First-principles data

ordered Sr₀.₂₅Ca₀.₇₅Sb₂ (No. 8) was studied in vdW-DF-cx, where its DOS within ~0.4 eV of EF equals 0.314 states/eV per atom and its excess enthalpy over a mechanical mixture of P21/m SrSb₂ and P21/m CaSb₂ equals 6.699 meV atom⁻¹.
Within DFT (r2SCAN), V₂TiC₂ (No. 12) is found to have a DOS within ~0.4 eV of EF of 0.417 states/eV per atom and a frequency of the highest optical mode at Γ in the computed cell of 714.0 cm-1.